{"formula": "lanthanum iron aluminum oxide (LaFe2AlO6)", "sg": "P4/mmm", "xc": "DFT-PBEsol", "remark": "doubtful", "volume per atom [Å3/atom]": 10.5}
{"formula": "Ta2TiSi2C5", "sg": "P3m1", "case": "P3m1 order with 30% unlike pairs", "xc": "DFT (r2SCAN)", "formation energy from the elements [eV per atom]": -0.15}